First-principles data

At the rev-vdW-DF2 level, Cl atom transfer from adsorbed SiCl3N(CH3)2 to the Si-terminated Mo5Si3(110) surface, leaving SiCl2N(CH3)2* (remark: not checked against measurements) shows a reaction energy at infinite separation of the adsorbed species of -1.64 eV.
According to r²SCAN+rVV10//rev-vdW-DF2, the reaction Ru(C2H5)Cp(CO)2* + O* → Ru(C2H5)Cp(CO)* + CO2* on Ru(10-11) (remark: this method puts whole depositions too far uphill; a bond is so stretched that an adsorbate may be little more than its pieces) has a reaction energy at infinite separation of the adsorbed species of -0.07 eV.
According to r²SCAN+rVV10//rev-vdW-DF2, the reaction SiI3N(CH3)2* → N(CH3)2* + SiI3* on Si-terminated HfSi(210) (axes b < c < a) (remark: not checked against measurements; an adsorbate has partly split) has a reaction energy at infinite separation of the adsorbed species of -0.40 eV.
At the rev-vdW-DF2 level, the reaction CCHCHCHCO* → CHCHCHC* + CO* on Rh(100) (remark: not checked against measurements) shows a reaction energy at infinite separation of the adsorbed species of -0.70 eV.
At the optB88-vdW//rev-vdW-DF2 level, the reaction Ta(NH3)(Cp)* → Ta(NH3)* + (Cp)* on N-terminated ε-TaN(10-11) (remark: this method puts whole depositions too far uphill) shows a reaction energy at infinite separation of the adsorbed species of 0.66 eV.
At the optB88-vdW//rev-vdW-DF2 level, F transfer from adsorbed SiF2 to the Mo/Si-terminated tetragonal MoSi2(110) surface to give SiF* and F* (remark: not checked against measurements) shows a reaction energy at infinite separation of the adsorbed species of 0.44 eV.
At the PBE0-D3(BJ) on r²SCAN+rVV10 geometries level, the reaction Hf-O + HBr → Hf-Br + H-O of one molecule with one Hf-O bond in vitreous HfSiO4 (bond selected as typical, Hf–O distance 2.17 Å, first shell of 6 O for the attacked Hf and 3 Hf for the leaving O, Hf–O–Hf angles involving the bond 104°, 121°) (remark: the same calculation in r2SCAN+rVV10 missed its lab check on reaction energies; a learned potential made the glass; other bonds change too; the search is unsure in glasses with a metal; the molecule falls apart with no barrier) shows a reaction energy relative to the gas-phase molecule and the pristine glass (negative = exothermic) of 0.55 eV.
According to PBE0-D3(BJ) on r²SCAN+rVV10 geometries, the reaction Si-O + NH3 → Si-NH2 + H-O of one molecule with one Si-O bond in vitreous TiSi2O6 (lowest located in a site search for this bond type) (remark: the same calculation in r2SCAN+rVV10 missed its lab check on reaction energies; a learned potential made the glass; the search is unsure in glasses with a metal; includes a lasting rearrangement of the glass) has a reaction energy relative to the gas-phase molecule and the pristine glass (negative = exothermic) of -0.81 eV.
At the r²SCAN+rVV10//rev-vdW-DF2 level, the reaction Hf(NH3)CpCl3* → Hf(NH3)CpCl2* + Cl* on Hf/N-terminated HfN(100) (remark: this method puts whole depositions too far uphill; an adsorbate's ring lies on the surface, and has nearly left its metal) shows a reaction energy at infinite separation of the adsorbed species of 0.63 eV.
At the rev-vdW-DF2 level, the reaction Ni(CO)* → Ni* + CO* on Si-terminated NiSi2(111) precovered with 10.4 Si per nm² (1.15 nm² cell) (remark: this method puts whole depositions too far uphill) shows a reaction energy at infinite separation of the adsorbed species of 1.22 eV.
According to optB88-vdW//rev-vdW-DF2, TiF3* → TiF2* + F* on Si/Ti-terminated Ti5Si3(0001) (remark: this method puts whole depositions too far uphill; the program warned about an electronic state) has a reaction energy at infinite separation of the adsorbed species of -0.41 eV.
According to RPBE//rev-vdW-DF2, the elementary reaction AlCpCl2* → AlCl2* + (Cp)* at the Al/Ru-terminated (110) face of RuAl (remark: this method puts whole depositions too far uphill; an adsorbate's ring lies on the surface, and has nearly left its metal) has a reaction energy at infinite separation of the adsorbed species of -0.11 eV.
According to RPBE//rev-vdW-DF2, the decomposition of adsorbed Ni(CH3NC(CH3)NCH2) to an adsorbed Ni atom and adsorbed CH3NC(CH3)NCH2 on the Al-terminated (100) surface of NiAl (remark: this method puts whole depositions too far uphill) has a reaction energy at infinite separation of the adsorbed species of -0.46 eV.
At the rev-vdW-DF2 on r²SCAN+rVV10 geometries level, the reaction Si-O + CH3OH → Si-OCH3 + H-O of one molecule with one Si-O bond in PSG with a 1:8 P:Si atomic ratio (modeled as Si32P4O74) (site selected as typical, Si–O distance 1.62 Å, first shell of 4 O for the attacked Si and 2 Si for the leaving O, Si–O–Si = 131°) (remark: the same calculation in r2SCAN+rVV10 missed its lab check on reaction energies; the glass is a bond-switching model) shows a reaction energy relative to the gas-phase molecule and the pristine glass (negative = exothermic) of 0.65 eV.
According to HSE06-D3(BJ)//r²SCAN+rVV10, the reaction O-H* + MgCp2 → O-Mg(C5H5)* + CpH (first ligand exchange) on hydroxylated α-phase Al2O3(0001) at 5.1 terminal plus 5.1 bridging OH per nm² (simulation box cross-sectional area: 1.37 nm2) (remark: not checked against measurements) has a ΔE from infinitely separated reactants to infinitely separated products for the best of the sites tested of -1.91 eV.
According to rev-vdW-DF2, the reaction CHC(CF3)O* → CC(CF3)O* + H* on Ir(100) (remark: not checked against measurements) has a reaction energy at infinite separation of the adsorbed species of 0.24 eV.
At the RPBE//rev-vdW-DF2 level, SiF3CH3(ads) → CH3(ads) + SiF3(ads) on Pt(111) (remark: not checked against measurements) shows a reaction energy at infinite separation of the adsorbed species of -0.41 eV.
According to RPBE//rev-vdW-DF2, the surface reaction Si3H8* → SiH3SiH2SiH2* + H* on silicon-terminated CoSi2(111) precovered with 1.3 iPr-amd/nm² (1.49 nm² cell, iPr-amd: N,N'-diisopropylacetamidinate) (remark: not checked against measurements) has a reaction energy at infinite separation of the adsorbed species of 0.46 eV.
According to r²SCAN on r²SCAN+rVV10 geometries, the reaction Si-O + H2S → Si-SH + H-O of one molecule with one Si-O bond in Si42C10O64 model of amorphous silicon oxycarbide containing 9 at.% carbon and no hydrogen (scission of a representative 1.66 Å bond, with 3 O and 1 C around the attacked silicon and 2 Si subtending 129° at the leaving oxygen) (remark: the same calculation in r2SCAN+rVV10 missed its lab check on reaction energies; the glass is a bond-switching model; other bonds change too) has a reaction energy relative to the gas-phase molecule and the pristine glass (negative = exothermic) of 2.17 eV.
At the rev-vdW-DF2 level, the reaction Al(CH3CH(CH2)CH3)I* → Al(CH3CH(CH2)CH3)* + I* on Al/Cu-terminated η2-CuAl(001) (axes b < c < a) (remark: this method puts whole depositions too far uphill) shows a reaction energy at infinite separation of the adsorbed species of -0.07 eV.
According to RPBE//rev-vdW-DF2, the elementary step HCOOH* → CHOH* + O* on CH2CHCHCH2-covered Mo(110) with 1.8 preadsorbed CH2CHCHCH2 per nm² (slab area 1.12 × 10⁻¹⁴ cm² per cell) (remark: not checked against measurements; the layer has a lower arrangement that the search missed) has a reaction energy at infinite separation of the adsorbed species of -1.29 eV.
At the HSE06-D3(BJ)//r²SCAN+rVV10 level, the reaction PH2* + H* → PH* + H2(g) (elimination from an adsorbed fragment; the group's H leaves with the other site's H) at the two atoms of one dimer (Ge-PH2 and Ge-H) on otherwise H-covered Ge(001)-2×1 (2.56 nm² cell) (remark: not checked against measurements) shows a reaction energy to separated products at the most favorable site found of 1.16 eV.
At the rev-vdW-DF2//r²SCAN+rVV10 level, the reaction F* + H* → HF(g) (recombinative desorption) at two neighbouring top atoms (Ge-F and Sn-H) on H-terminated Ge(111) except at the reaction site (slab model with a 1.25 nm² lateral cell) (remark: not checked against measurements) shows a reaction energy including product desorption of 1.18 eV, a ΔE(ads. products), pre-desorption reaction energy of 0.90 eV and a ΔE_des of the gaseous product of 0.27 eV.
According to r²SCAN+rVV10//rev-vdW-DF2, AlH(CH3)* dissociating to Al(CH3)* + H* on Al/Cu-terminated θ-CuAl2(101) (remark: this method puts whole depositions too far uphill) has a reaction energy at infinite separation of the adsorbed species of -0.33 eV.
According to rev-vdW-DF2//r²SCAN+rVV10, the ligand transfer Cl* + Zn(C2H5)2 → C2H5* + ZnCl(C2H5), which hands C2H5 to a top Mg atom (originally bonded to 5 Cl) on MgCl2 (10-14) (periodic surface cell, 1.56 nm² in area) (remark: not checked against measurements; the product has a lower form) has a reaction energy ΔE = E(separated products) − E(separated reactants) of 1.42 eV and an energy change on desorption of the gaseous product of 0.76 eV.
At the optB88-vdW//rev-vdW-DF2 level, the formation of Si(CH3)2(OC(CH3)(CHC(CH3)(O)))* and CH3* from Si(CH3)3(OC(CH3)(CHC(CH3)(O)))* on the Ni(111) slab (remark: not checked against measurements) shows a reaction energy at infinite separation of the adsorbed species of -0.14 eV.
According to HSE06-D3(BJ)//r²SCAN+rVV10, the etch step (*NH)SiF3 + HF(g) + H2O(g) → *NH2 + H2O(g) + SiF4(g) (HF breaking the last Si-N back bond, with H2O as the proton's relay) on α-cristobalite SiO2(101) surface with 4.9 single silanols/nm² (simulation box with 1.63 nm² in-plane area) (remark: not checked against measurements; the reference surface relaxed to a lower form) has a reaction energy ΔEr (free reactants → free products) of -0.43 eV and a reaction energy before product desorption (relative to isolated reactants) of -1.16 eV.
At the r²SCAN+rVV10 level, the reaction Ta-N-H* + TiCl4 → Ta-N-TiCl3* + HCl (next cycle's ligand exchange; following N-H* + TaCl5 → N-TaCl4* + HCl and then N-TaCl4* + NH3 → N-TaCl3(NH2)* + HCl and then N-TaCl3(NH2)* + NH3 → N-TaCl2(NH2)2* + HCl and then N-TaCl2(NH2)2* + NH3 → N-TaCl(NH2)3* + HCl and then N-TaCl(NH2)3* + NH3 → N-Ta(NH2)4* + HCl; the grafted Ta is bonded to one NH of the surface) on β-Si3N4(0001) with NH2 at 6.0 × 10¹⁴ cm⁻² and NH at 6.0 × 10¹⁴ cm⁻² (simulation box cross-sectional area: 1.50 nm2) (remark: not checked against measurements) shows a reaction energy after byproduct desorption, relative to the separated reactants of -0.49 eV, a reaction energy ΔEr before product desorption, referenced to the separated reactants of -0.89 eV and an energy required to desorb the gaseous product of 0.41 eV.
At the RPBE//rev-vdW-DF2 level, the reaction SiH3N(C(CH3)(NCH3))(CH3)* → Me-amd* + SiH3* on Ni/Si-terminated NiSi(010) (axes b < a < c) (Me-amd: N,N'-dimethylacetamidinate) (remark: not checked against measurements; a pose with a barely broken bond is lower) shows a reaction energy at infinite separation of the adsorbed species of -0.92 eV.
According to rev-vdW-DF2//r²SCAN+rVV10, the ligand transfer F* + SiHCl(CH3)2 → H* + SiFCl(CH3)2, which hands H to a top La atom (originally bonded to 9 F) on LaF3(0001) (1.33 nm² cell) (remark: not checked against measurements; a ligand lies under the surface in that form) has an overall reaction energy for the lowest-energy surface structure found, separated reactants to separated products of 0.78 eV.
According to rev-vdW-DF2 on r²SCAN+rVV10 geometries, the reaction Si-H + HBr → Si-Br + H2 of one molecule with one Si-H bond in a-Si:H supercell of composition H12Si108 (hydrogen atomic fraction 10%) (at one representative 1.5 Å bond, attacked Si with bond lengths Si–H 1.50 Å and Si–Si 2.33, 2.35 and 2.48 Å, leaving H bonded to 1 Si) (remark: the same calculation in r2SCAN+rVV10 missed its lab check on reaction energies; a learned potential made the glass; some cells of the glass have a lower form) has an overall reaction energy from the separated molecule and glass to the reacted glass and gaseous by-product (negative if exothermic) of -0.41 eV.
At the RPBE//rev-vdW-DF2 level, the surface reaction cyclo[C(CH3)N(CH3)SiHN(CH3)](ads) → SiHN(C(CH3)(NCH3))(CH3)(ads) on Co(0001) (remark: not checked against measurements) shows a reaction energy at infinite separation of the adsorbed species of -0.30 eV.